Relaxed structures from a DFT study of Mg on Al's site near the interface of amorphous Al2O3 on amorphous InGaZnO4

They can include metastable forms and reference structures, such as a clean host or a free molecule. Learned potentials proposed many of the starting structures, and made any amorphous part.

A periodic cell (Al103Ga40In40MgO316Zn40, charge -1), relaxed in HSE06:
540
Lattice="11 11 0 -11 11 0 0 0 25.6374" pbc="T T T"
Ga -2.665 3.728 0.227
O -3.432 9.462 0.223
O 0.257 9.911 0.231
O 0.282 20.892 0.218
O 5.414 6.951 0.287
O 7.671 9.611 0.256
Ga -2.746 14.758 0.264
In 2.532 3.881 0.473
In 2.578 14.959 0.47
O -5.302 7.189 0.64
Zn -4.108 11.227 0.627
Zn 6.852 11.251 0.645
Zn -7.46 11.523 0.65
Zn 3.532 11.552 0.637
In 3.502 7.412 1.045
Ga -5.418 16.24 1.02
O -2.08 16.337 1.022
O -2.046 5.315 1.064
In -0.079 6.114 1.136
In -7.423 7.51 1.064
O 1.361 7.697 1.109
In -1.603 9.072 1.052
O -5.138 14.229 1.15
Ga 5.686 16.303 1.067
In -0.082 17.134 1.125
O 1.392 18.693 1.115
In -1.577 20.107 1.056
O 5.813 14.244 1.184
O 3.829 16.394 1.29
O 3.737 5.268 1.427
O -1.958 2.675 1.604
Zn -0.054 2.864 1.608
O -7.656 9.799 1.579
O 3.321 9.821 1.552
O -7.945 13.171 1.631
O 3.034 13.221 1.62
O -1.949 13.705 1.59
Zn -0.038 13.9 1.591
O 0.36 0.94 1.712
O 0.368 11.972 1.714
Zn -9.535 9.626 1.811
Zn 1.458 9.635 1.81
O 0.845 4.453 2.207
O 0.873 15.49 2.186
O -5.186 11.288 2.312
O 5.779 11.304 2.33
O -1.358 7.524 2.521
O -2.193 10.558 2.492
Ga -5.184 13.106 2.548
O -1.336 18.518 2.504
O 8.838 10.526 2.6
Ga 5.804 13.121 2.57
O -4.654 16.609 2.793
O -4.63 5.577 2.864
Zn -2.574 5.769 2.906
Zn -2.598 16.786 2.879
O 4.301 7.708 3.016
O -6.706 7.703 3.076
Ga -0.627 11.291 3.08
Ga 10.397 11.287 3.118
In 4.271 9.892 3.413
Ga -8.144 13.013 3.431
Ga 2.836 13.025 3.417
Zn -2.161 2.854 3.507
O 0.409 9.72 3.481
In -6.726 9.878 3.458
Zn -2.149 13.862 3.5
O 0.441 20.712 3.496
O 1.074 6.72 3.7
O 1.077 17.722 3.731
O -3.838 13.054 3.807
O 7.149 13.055 3.83
Ga -0.255 7.967 3.94
O -6.391 13.671 3.858
O 4.588 13.674 3.88
Zn -6.028 15.686 3.918
Ga -0.255 18.969 3.939
Ga 1.355 4.873 3.955
Zn 4.988 15.679 3.976
Ga 1.341 15.877 3.961
In -3.616 10.912 4.129
In 7.379 10.904 4.144
O -8.084 11.344 4.136
O 2.901 11.353 4.113
Zn 2.895 7.124 4.236
O -1.733 15.567 4.232
O -1.727 4.547 4.261
In -4.986 7.334 4.288
In 5.997 7.335 4.275
Zn 2.891 18.117 4.279
O 1.68 3.01 4.38
O -4.971 9.394 4.406
O 6.01 9.391 4.391
O 1.637 14.011 4.357
O -0.858 1.471 4.504
O -0.89 12.457 4.479
O 3.211 5.197 4.567
O 3.205 16.178 4.569
O -3.121 6.917 5.036
Zn -9.377 10.171 5.044
Zn 1.618 10.176 5.018
O -3.129 17.922 5.007
O -8.015 8.829 5.141
O 2.983 8.83 5.104
O -2.26 10.076 5.514
Ga -5.29 13.42 5.484
Ga 5.696 13.407 5.5
O -4.842 15.228 5.488
O 6.155 15.213 5.533
O 8.722 10.087 5.555
Zn 0.134 2.96 5.671
O -0.379 8.112 5.734
Zn 0.132 13.954 5.671
O -0.392 19.117 5.733
O 0.849 4.908 5.874
O -4.421 11.893 5.939
O 6.561 11.881 5.949
O 0.845 15.909 5.887
In -2.78 16.025 5.93
In -2.769 5.019 5.952
O -5.952 6.845 6.126
O 5.057 6.855 6.121
In 2.791 4.032 6.353
In 2.785 15.04 6.371
In -1.228 11.541 6.487
In 9.78 11.546 6.499
In -2.347 8.235 6.578
O -6.852 13.325 6.576
O 4.135 13.329 6.59
In -2.363 19.232 6.566
Zn 0.279 6.543 6.706
O -10.175 10.737 6.734
O 0.826 10.737 6.716
Zn 0.268 17.551 6.706
In -7.127 8.305 6.944
In 3.864 8.309 6.919
O -1.261 13.596 7.038
O -1.256 2.601 7.054
Zn 2.742 11.945 7.107
Zn -8.252 11.95 7.118
O 1.497 2.537 7.19
O 1.493 13.539 7.189
O -6.845 10.405 7.306
O 4.148 10.401 7.291
Zn -5.375 5.397 7.379
O -1.604 6.311 7.372
Zn -5.377 16.409 7.375
O -1.622 17.316 7.359
O 1.733 7.706 7.604
O 1.721 18.705 7.621
In -4.626 10.832 7.669
In 6.376 10.822 7.675
O -3.57 4.437 7.784
O -3.942 8.826 7.818
O 7.059 8.821 7.826
O -3.576 15.435 7.765
Ga 0.822 9.316 7.917
Ga 0.822 20.32 7.938
O 3.987 4.5 7.985
O 3.98 15.501 8.008
O -2.557 11.426 8.155
O 8.439 11.432 8.159
In -2.907 13.565 8.503
In 8.085 13.56 8.504
Ga -6.578 13.731 8.546
Ga 4.41 13.724 8.562
O -0.863 9.065 8.652
O -4.911 12.897 8.654
O 6.082 12.899 8.669
O -0.86 20.076 8.681
In 0.249 3.02 8.82
In 0.245 14.025 8.813
Zn -2.437 5.511 9.009
O -6.804 8.339 9.035
O 4.197 8.335 9.018
Zn -2.453 16.52 9
O -7.663 12.185 9.127
O 3.333 12.173 9.114
Ga -7.111 10.238 9.196
Ga 3.886 10.231 9.181
O -5.089 6.118 9.273
O 5.919 6.117 9.277
O -9.019 9.785 9.364
O 1.977 9.777 9.351
O -0.029 1.104 9.583
O -1.571 3.784 9.633
Zn 2.269 7.609 9.572
In -4.706 8.144 9.647
O -0.029 12.101 9.559
O -1.562 14.801 9.628
Zn 2.252 18.601 9.585
In 6.29 8.145 9.653
O -5.299 10.394 9.791
O 5.694 10.39 9.785
O 1.687 3.908 10
In -1.626 10.928 9.991
In 9.375 10.912 9.979
O 1.661 14.9 10.027
Ga -1.008 7.907 10.147
O -2.665 7.053 10.226
Zn -9.327 11.519 10.178
Zn 1.674 11.521 10.15
O -2.668 18.058 10.231
Ga -1.013 18.912 10.173
Ga 4.715 5.303 10.386
O 0.5 6.936 10.392
O -6.468 14.447 10.362
O 4.505 14.441 10.379
Ga 4.696 16.298 10.366
O 0.489 17.934 10.412
Zn 6.136 12.236 10.565
Zn -4.854 12.25 10.555
O -2.901 12.504 10.594
O 8.091 12.473 10.608
O 3.229 6.444 10.77
O 3.22 17.435 10.768
Ga 2.883 3.029 11.174
Ga 2.858 14.029 11.205
O -1.244 9.371 11.313
O -1.249 20.381 11.335
In 1.238 5.351 11.589
In 1.186 16.331 11.618
In -1.815 2.827 11.723
O -8.815 12.442 11.745
O 2.187 12.413 11.733
In -1.795 13.841 11.743
O -5.108 8.486 11.943
O -7.621 9.37 11.871
O 3.388 9.361 11.888
O -5.55 5.933 12.024
O 5.453 5.941 12.038
Zn -3.454 6.26 11.97
Ga -6.776 7.522 11.987
Ga 4.235 7.527 12.004
O 5.902 8.494 11.96
Zn -3.447 17.271 11.982
O -0.052 3.708 12.173
O -5.746 12.222 12.235
O 5.275 12.222 12.263
O -0.049 14.695 12.267
O -2.853 4.515 12.414
Zn -6.004 10.335 12.409
Zn 4.996 10.337 12.443
O -2.883 15.511 12.396
O 2.866 4.275 12.494
O 2.842 15.275 12.524
O -0.856 12.085 12.805
O -0.834 1.151 12.857
Ga 0.99 1.313 13.131
Ga -1.195 8.92 13.111
Ga 0.968 12.244 13.094
Ga -1.202 19.935 13.134
O -2.702 7.752 13.203
O -2.696 18.753 13.22
O 0.555 8.251 13.434
Ga -8.708 9.123 13.363
Ga 2.294 9.101 13.373
Zn 4.364 15.903 13.442
Zn 4.346 4.921 13.467
O 3.288 7.331 13.538
O 3.281 18.356 13.526
O 0.554 19.288 13.454
O 0.618 5.587 13.656
Ga -5.066 13.042 13.694
Ga 5.952 13.046 13.723
O 0.577 16.622 13.653
Ga -4.314 8.427 13.758
Ga 6.697 8.436 13.782
O -3.215 13.175 13.777
O 7.806 13.197 13.825
Al 0.01 3.988 13.919
O 1.54 10.731 13.966
O -9.439 10.777 13.954
O -5.125 14.843 14.021
O 5.892 14.851 14.02
Al -3.222 4.062 14.078
O -4.76 10.177 14.065
O 6.263 10.189 14.082
Al 0.078 14.991 14.057
Al -3.238 15.05 14.061
O 1.048 13.54 14.339
O 1.044 2.647 14.371
O -1.49 9.92 14.601
O 9.493 9.931 14.621
Al 0.67 6.954 14.666
Al 0.648 17.981 14.675
In -1.695 12.056 14.791
In 9.313 12.057 14.831
O -1.544 14.791 14.832
O -1.504 3.868 14.858
O -3.519 5.574 15.048
O -3.514 16.572 15.037
O -7.885 9.225 15.127
O 3.128 9.213 15.127
O -5.242 7.6 15.218
O 5.755 7.599 15.228
Al -7.344 7.498 15.337
O 4.155 5.698 15.393
Al 3.667 7.5 15.364
O -5.689 12.445 15.372
O 5.336 12.451 15.4
O 4.144 16.691 15.358
O -0.788 7.207 15.602
O -0.793 18.237 15.638
Al -9.032 10.443 15.698
Al 1.972 10.409 15.722
Al -4.824 10.921 15.664
Al 6.203 10.929 15.688
O 1.988 17.76 15.75
Al -5.155 5.664 15.837
O 1.996 6.76 15.757
Al -5.142 16.678 15.841
O 3.084 3.427 15.899
O 3.099 14.396 15.865
Al -1.141 8.945 16.049
Al 1.409 2.554 16.141
Al -2.348 6.47 16.076
Al 1.433 13.515 16.094
O 0.686 15.259 16.102
Al 2.47 16.04 16.1
Al -2.364 17.491 16.076
Al -1.168 19.973 16.095
Al 2.504 5.079 16.192
O -3.182 11.294 16.203
O 7.839 11.299 16.244
O -8.751 12.021 16.326
O 2.262 11.992 16.332
O -0.454 1.887 16.434
O 0.723 4.282 16.431
O -2.784 8.233 16.378
O 8.184 8.245 16.365
O 0.481 9.617 16.414
O -0.451 12.859 16.448
Al -6.392 13.754 16.431
O 0.474 20.669 16.385
Al 4.602 13.735 16.467
Al -1.156 14.561 16.65
Al -1.145 3.578 16.702
O -5.467 9.737 16.787
O 5.541 9.75 16.785
O -5.225 15.081 16.779
O 5.758 15.082 16.797
Al -4.471 8.209 16.923
Al 6.505 8.217 16.945
O -2.074 5.124 17.212
O -2.903 13.771 17.207
O 8.087 13.783 17.239
O -2.06 16.118 17.18
O -7.04 7.654 17.293
O 4.014 7.675 17.345
O -4.337 6.386 17.359
O -4.317 17.379 17.365
Al -3.701 4.288 17.638
Al -3.684 15.281 17.611
O 2.727 10.134 17.677
O -8.272 10.159 17.681
Al -6.809 9.3 17.837
Al -3.098 12.125 17.759
Al 7.897 12.137 17.803
Al 4.227 9.341 17.884
O -6.693 12.917 17.936
O 2.529 16.206 17.867
O 2.619 5.258 17.957
O 4.285 12.898 17.973
O 1.539 2.542 18.132
Al 1.015 9.537 18.137
O 1.544 13.573 18.066
Al 0.98 20.574 18.094
Al -8.364 12.049 18.165
Al 2.629 12.029 18.183
Al 2.733 17.87 18.334
O -0.719 3.475 18.548
Al 1.133 4.329 18.522
Al 2.866 6.901 18.484
O -0.681 14.495 18.483
O -0.82 20.071 18.537
O 1.434 7.904 18.628
O -0.768 9.062 18.614
O -4.509 11.511 18.636
Al -0.113 12.775 18.615
Al 1.148 15.295 18.623
O 1.373 18.938 18.559
Al -0.109 1.784 18.72
O -4.257 8.486 18.701
O 6.743 8.494 18.715
O 6.488 11.531 18.667
O -1.669 11.778 18.724
O 0.876 11.204 18.814
O 9.334 11.787 18.765
O 0.089 5.731 18.885
O -10.131 11.183 18.86
O 0.11 16.731 18.867
Al -3.788 6.776 19.138
Al -3.794 17.803 19.139
Al -1.547 16.024 19.203
O -3.532 4.736 19.339
Al -1.547 5.024 19.257
Al -0.292 7.407 19.297
O -3.493 15.662 19.314
O -2.058 17.81 19.309
Al -0.308 18.414 19.261
O -2.06 6.818 19.354
Al 5.098 12.445 19.519
Al -5.875 12.475 19.468
O -6.452 9.327 19.619
O 4.575 9.496 19.606
Al -1.522 10.283 19.652
Al 9.471 10.266 19.652
Al -4.622 9.943 19.781
Al 6.355 9.933 19.842
O 3.329 11.829 19.945
O -7.644 11.858 19.883
O 3.456 17.736 19.946
O 3.569 6.735 20.108
O 1.833 4.253 20.326
O -5.054 6.388 20.33
O 1.864 15.249 20.336
O 6.044 6.314 20.372
O 0.436 12.923 20.422
O -4.995 13.755 20.442
O 5.95 13.845 20.416
O 0.425 1.873 20.503
O 8.001 10.114 20.518
O -3.014 10.15 20.491
Al -6.157 7.754 20.733
Al -10.044 11.159 20.742
Al 0.947 11.213 20.702
O -8.934 9.733 20.844
O 1.938 9.713 20.776
Al -4.783 15.553 20.757
Al 6.145 15.642 20.776
Al -7.246 10.442 20.942
O -5.428 11.319 20.872
O -1.231 15.704 20.934
O -1.238 4.675 20.984
O 0.09 7.446 21.021
Al 3.652 10.288 20.975
O 5.699 11.401 20.957
Al 2.948 16.466 21.05
O 0.118 18.444 20.984
Al 2.934 5.421 21.078
O -0.6 10.423 21.094
O -0.562 21.315 21.081
Al 4.981 7.483 21.223
O -4.802 8.766 21.444
Al 1.279 3.012 21.457
O 6.221 8.778 21.489
Al 1.289 13.996 21.456
O 4.364 4.498 21.634
O 4.377 15.583 21.638
Al 6.598 12.763 21.741
Al 0.064 5.764 21.83
Al 1.625 8.167 21.767
Al -4.388 12.625 21.805
Al 0.071 16.756 21.794
Al 1.665 19.144 21.764
O -7.383 8.242 21.997
O 3.577 8.48 22.004
Al -3.415 9.606 22.12
O 1.849 6.303 22.161
Al 7.62 9.596 22.161
O -2.738 13.327 22.238
O 1.834 17.265 22.153
O -3.828 4.844 22.3
O 8.247 13.334 22.254
O -3.819 15.809 22.289
Al -2.146 4.165 22.433
Al -2.124 15.206 22.393
O 0.997 11.477 22.508
O -8.345 13.401 22.472
O 2.67 13.494 22.5
O 0.49 4.005 22.648
O -10.022 11.392 22.554
O 0.427 14.956 22.62
O -7.146 10.914 22.749
O 3.848 11.014 22.704
Al -0.406 10.258 22.863
Al -6.884 14.285 22.879
Al 4.14 14.366 22.9
Al -0.398 21.171 22.872
O 5.094 6.719 23.003
O -1.954 9.086 22.985
O -4.009 11.09 22.99
O -1.918 20.024 22.988
O -1.194 5.979 23.083
O 7.136 11.125 23.11
O -5.423 13.319 23.102
O 5.596 13.364 23.107
O -1.162 16.893 23.096
O 0.737 8.871 23.268
Al -8.558 11.812 23.295
Al 2.454 11.886 23.281
O 0.775 19.804 23.266
O -5.958 6.472 23.595
Al -6.849 7.931 23.626
Al 4.133 8.103 23.647
Al -4.488 16.812 23.62
Al -4.423 5.759 23.705
Al -1.721 7.476 23.749
Al -5.654 10.857 23.712
Al 5.346 10.959 23.672
Al 8.466 12.389 23.776
Al -1.729 18.401 23.765
Al -2.295 12.73 23.855
O -3.396 18.072 24.106
O -1.694 3.65 24.193
O -3.418 7.162 24.184
O -5.634 9.147 24.237
O 5.283 9.297 24.217
O -1.008 11.535 24.173
O 9.951 11.465 24.159
O -1.701 14.537 24.191
Al 0.072 3.927 24.32
Al 0.084 14.942 24.308
O -6.965 14.479 24.643
O 2.785 7.993 24.732
O 4.063 14.508 24.659
O 2.84 19.049 24.764
O 2.122 11.545 24.937
Al 1.015 8.392 24.995
O -8.875 11.537 24.96
Al -5.281 13.677 24.972
Al 5.714 13.697 25.025
O -4.428 15.56 24.97
Al 1.043 19.364 25.003
O -4.338 4.6 25.086
O 0.99 5.107 25.234
O -0.75 7.67 25.228
Al -4.449 8.216 25.177
Mg 6.57 8.267 25.203
O -5.813 11.821 25.21
O 5.173 11.886 25.208
O -3.506 12.957 25.152
O 7.486 12.982 25.153
O 0.996 16.127 25.213
O -0.727 18.641 25.224
O 0.548 2.555 25.324
O 0.554 13.576 25.319
Al 0.402 0.724 25.467
Al 0.424 11.747 25.484
